{"formula": "Zr2RuPdBi2", "sg": "I-42d", "xc": "r2SCAN shifted to the HSE06 gap", "computed optical absorption onset relative to E_g [eV]": 0.48, "optical absorption edge at 10 μm⁻¹ (direct transitions only) [eV]": 1.74, "direct optical absorption coefficient α at λ = 589 nm [per μm]": 33, "limiting efficiency of a 0.5-micrometre-thick solar cell based on the direct absorption spectrum [%]": 19.8}